First-principles data

Task: estimate the r²SCAN result for CaPtAu in Imma.
Answer: reflectivity at 450 nm 55 %, reflectivity at 550 nm 57 %, reflectivity at 633 nm 62 % and reflectivity at 650 nm 63 %